| Formula | System | Functional | Remark | ⁶⁷Zn C_Q [MHz] | Asymmetry η_Q of the quadrupole coupling tensor |
|---|---|---|---|---|---|
| InGaZnO₄ (amorphous) | Zn atom (bonded to 4 O; 3.43 Å from the defect) at interstitial H (charge -1; as a hydroxyl; nearest metals Zn at 2.6 Å, Zn at 2.7 Å, In at 2.7 Å, In at 2.9 Å and Zn at 3.4 Å) | DFT (r2SCAN) | such values missed their lab check; a learned potential made the glass; it may ionize in a larger cell; metals trap two of the electrons, and in HSE06 such forms are almost never as stable as charge +1 | -21.8 | 0.63 |